dimerized Si(100) slab (2×1 reconstruction, one terminal H per dimer atom), band of the wag of CH2 bonded to two C (one mode per cell) at the reacting site after the step Si-H* + Si(nPr)(OMe)3 → Si-Si(nPr)(OMe)2* + MeOH, cell area 1.2 nm²; rev-vdW-DF2 (remark: not checked against measurements; the product may have lower forms); IR intensity per cell from the dynamic dipole normal to the surface: 1.8 km/mol
low-cristobalite SiO2(101) (single-silanol coverage: 4.9 nm⁻²), band of the antisymmetric Si-H stretch of SiH3 bonded to O (one mode per cell) at the reacting site after the step Hf-O-H* + SiH3(NiPr2) → Hf-O-SiH3* + HNiPr2 (earlier: HfCl4 binds at O-H and loses Cl as HCl, then H2O replaces the grafted group's Cl with OH, releasing HCl (three times)), cell area 1.6 nm²; r2SCAN+rVV10 (remark: not checked against measurements; the product may have lower forms); IR intensity per cell from the dynamic dipole normal to the surface: 11 km/mol
amorphous Si2N2O surface terminated with 1.7 NH2, 3.4 OH and 3.4 NH groups per nm², band of the bend of NH bonded to two Si (mixed with the antisymmetric Si-N stretch of NH bonded to two Si; 4 modes per cell), cell area 1.2 nm²; r2SCAN+rVV10 (remark: not checked against measurements; one small patch, and a learned potential made the glass); IR intensity per cell from the dynamic dipole normal to the surface: 59 km/mol
hydroxylated (-111)-oriented monoclinic HfO2 surface with 2.3 × 10¹⁴ terminal and 2.3 × 10¹⁴ bridging OH per cm², band of the symmetric C-H stretch of CH3 bonded to Si (3 modes per cell) at the reacting site after the step O-H* + SiMe3Cl → O-SiMe3* + HCl, cell area 1.3 nm²; r2SCAN+rVV10 (remark: not checked against measurements; the product may have lower forms); IR intensity per cell from the dynamic dipole normal to the surface: 1.9 km/mol
(NH2 + H)/AlN(10-10) at full coverage (one NH2 atop each surface Al, one H atop each surface N), band of the N-H stretch of weakly hydrogen-bonded NH bonded to three Al (one mode per cell) at the reacting site after the step N-H* + SiMe3(NMe2) → N-SiMe3* + HNMe2, cell area 0.9 nm²; rev-vdW-DF2 (remark: not checked against measurements; the product may have lower forms); IR intensity per cell from the dynamic dipole normal to the surface: 9.0 km/mol
clean Si0.25Ge0.75(001)-2×1, band of the Si-H stretch of SiH bonded to two Ge and Si (one mode per cell) at the reacting site after the step GeH4(g) → GeH3* + H* (at the two atoms of one dimer (bare Si and bare Si)), cell area 2.5 nm²; r2SCAN+rVV10 (remark: not checked against measurements; this method's intensities are noisy on Si and Ge, and weak ones by twofold or more; the product may have lower forms); IR intensity per cell from the dynamic dipole normal to the surface: 15 km/mol
clean Si0.5Ge0.5(001)-2×1, band of the antisymmetric As-H stretch of AsH2 bonded to Si (one mode per cell) at the reacting site after the step AsH3(g) → AsH2* + H* (at the two atoms of one dimer (bare Si and bare Si)), cell area 2.5 nm²; rev-vdW-DF2 (remark: not checked against measurements; the product may have lower forms); IR intensity per cell from the dynamic dipole normal to the surface: 5.0 km/mol
β-Si3N4(0001) with surface densities of 6.0 nm⁻² for OH and 6.0 nm⁻² for NH, band of the antisymmetric Si-N stretch of NH bonded to two Si (one mode per cell), cell area 1.5 nm²; r2SCAN+rVV10 (remark: not checked against measurements; less sure, as it couples to atoms that were held); IR intensity per cell from the dynamic dipole normal to the surface: 57 km/mol
hydroxylated α-Al2O3(0001), with 15.3 bridging OH per nm², band of the umbrella of CH3 bonded to Si (2 modes per cell) at the reacting site after the step O-H* + SiMe2(NMe2)2 → O-SiMe2(NMe2)* + HNMe2, 1.4 nm² cell; DFT (PBEsol) (remark: not checked against measurements; the product may have lower forms); IR intensity per cell from the dynamic dipole normal to the surface: 19 km/mol
clean Ge(001)-2×1, band of the Ge-Si stretch of SiH2 bonded to Ge and Si (one mode per cell) at the reacting site after the step Si2H6(g) → Si2H5* + H* (at neighbouring atoms of two dimers in one row (bare Ge and bare Ge)), 2.6 nm² cell; DFT (PBEsol) (remark: not checked against measurements; the product may have lower forms); IR intensity per cell from the dynamic dipole normal to the surface: 0.1 km/mol
bare Ru(0001), band of the up-and-down vibration of H bonded to three Ru (one mode per cell) at the reacting site before the step F* + H* → HF (earlier: HF dissociates at a bond to H), 1.0 nm² cell; r2SCAN+rVV10 (remark: not checked against measurements); IR intensity per cell from the dynamic dipole normal to the surface: 0.3 km/mol
hydrogen-terminated Si-face 4H-SiC(0001) surface (one H on each surface Si), band of the antisymmetric Mo-O stretch of O bonded to Mo (one mode per cell) at the reacting site after the step Si-H* + MoO2Cl2 → Si-MoO2Cl* + HCl, cell area 1.0 nm²; DFT (PBEsol) (remark: not checked against measurements; the product may have lower forms); IR intensity per cell from the dynamic dipole normal to the surface: 0.0 km/mol